{"compound": "adjacent Re_Mo–O_Te complex in free-standing monolayer 2H-MoTe2", "method": "HSE06", "remark": "not checked against measurements", "binding energy (positive if they attract) (between neutral defects) [eV]": -0.03}